Within LDA, ordered WGe0.5Si1.5 (space group No. 65) (remark: doubtful: it includes the strain energy of another functional's geometry) is found to have a formation energy from the elements of -0.3 eV/atom.
Within r2SCAN+D3(BJ), NbW3Se8 (space group No. 6) is found to have a formation energy from the elements of -0.6 eV/atom.
Within GGA-PBE, Ir2Co3 (space group No. 12) is found to have an electronic DOS in a window of about ±0.4 eV centered on the Fermi energy of 1.275 states/eV per atom, a near-E_F spin polarization of -23.10 % and a highest spin magnetic moment among all atomic sites of 1.775 μ_B.
Within LDA, P substituting for Se in a sheet of SiSSe (1 in 12) (remark: doubtful) is found to have a vacuum work function of 5.9 eV.
The (110) surface of RhAl3 (space group P4/mmm) (4.0 Å film) was studied in LDA, where its electronic DOS in a window of about ±0.2 eV centered on the Fermi energy equals 0.579 states/eV per atom.
Within PET-OMat-S (machine-learned potential), NbTa2VSe8 (space group P-1) (remark: not the ground state) is found to have a B_0 of 55 GPa.
ordered Cd0.5Zn0.5Cl2 (space group No. 12) was studied in PBE+D3(BJ) (remark: without LO-TO splitting), where its highest-frequency Γ mode without LO–TO splitting equals 240 cm^-1.
The (0 0 1) facet of Al2Cu (space group No. 10) (13.1 Å film) was studied in GGA-PBEsol, where its vacuum work function equals 4.3 eV.
The (1 1 0) facet of Ag3Br2I (space group No. 139) (5.8 Å film) was studied in PET-MAD-S 1.6 (machine-learned potential), where its specific surface energy equals 0.1 J/m².
TiTaSi4 (space group Pmma) was studied in LDA, where its a-axis length equals 3.551 Å, its unit-cell edge length b equals 3.498 Å, its lattice constant c equals 13.62 Å, its crystal density equals 6.698 g/cm³, its average nearest-neighbor distance ⟨d_NN⟩ equals 2.486 Å and its minimum nearest-neighbour distance equals 2.381 Å.
In2PN (space group P-4m2) was studied in r²SCAN, where its polycrystalline shear modulus in the Voigt-Reuss-Hill approximation equals 39.78 GPa, its VRH-averaged elastic modulus E equals 104.6 GPa, its ν_H equals 0.314, its longitudinal sound speed in the polycrystalline material equals 5.107 km s⁻¹, its shear sound speed (polycrystalline) equals 2.658 km s⁻¹ and its Debye characteristic temperature from elastic data equals 324.9 K.
A neutral ruthenium antisite on the rhodium site in Ru3Rh (space group No. 187) (36-atom cell) was studied in r2SCAN+SOC, where its electronic DOS in a window of about ±0.4 eV centered on the Fermi energy equals 0.844 states/eV per atom.
Within GGA-PBE, InGa2AlO6 (space group R3) is found to have an atomic volume of 11 Å³ per atom.
Within LDA, a substitutional silicon impurity at the boron site (site 1 of 4) in AlGaB4N6 (space group No. 6) (1 in 8) (remark: doubtful) is found to have a total magnetic moment per cell of 0.362 μ_B and a highest spin magnetic moment among all atomic sites of 0.028 μ_B.
Within HSE, the (11-20) facet of KSn2AsBr2 (space group No. 187) (8.3 Å film) is found to have a valence band maximum below the vacuum level of 4.4 eV.
Within r2SCAN+rVV10, bct Si (space group I4/mmm) is found to have a C44 of 54.76 GPa.